When gaseous InF3(NHMe2) (name: (dimethylamine)trifluoroindium) is calculated with binary-encounter-Bethe (BEB) theory on G0W0 levels//ωB97X-D3(BJ) (remark: this method missed its lab check), the peak electron-impact total ionization cross section (TICS) is 15.4 Å².

We ran r²SCAN on Sc on Ga's site at the threading edge (a-type) dislocation in gallium(III) nitride (P6_3mc) (Burgers vector 1/3⟨11-20⟩, line along [0001], glide plane (1-100), core structure: 5/7 ring, one defect per 10.4 Å of line) (remark: not checked against measurements) and found that its (0/-1) transition level above the bulk valence band maximum for the defect at the dislocation core is 1.82 eV.

We ran DD-r²SCAN on a pair made of a N-for-O substitution and a Mg-for-Al substitution in rhombohedral lanthanum aluminum oxide (in its lowest form at each charge) (remark: rough, as the host's stress is far from linear; the supercell may bias an open shell's anisotropy; not checked against measurements) and found that its lowest eigenvalue of the elastic dipole tensor in charge state +3, with the Fermi level at the VBM (positive for lattice expansion) is 9.3 eV, its middle of the three eigenvalues of the elastic dipole P, charge state q = +3, Fermi level pinned at the VBM, P > 0 for expansion is 24.1 eV and its most positive principal value of the elastic dipole tensor for charge state +3, Fermi level pinned at the VBM (positive for an expansive defect) is 39.4 eV.

We ran binary-encounter-Bethe (BEB) theory on G0W0 levels//ωB97X-D3(BJ) on gaseous Ir(CO)(N2) (name: carbonyl(dinitrogen)iridium) (remark: not checked against measurements) and found that its total electron-impact ionization cross section at 50 eV is 12.7 Å², its total electron-impact ionization cross section at 70 eV is 13.5 Å², its total electron-impact ionization cross section at 100 eV is 13.3 Å², its total electron-impact ionization cross section at 200 eV is 10.8 Å², its total electron-impact ionization cross section at 500 eV is 6.56 Å² and its total electron-impact ionization cross section at 1000 eV is 4.02 Å².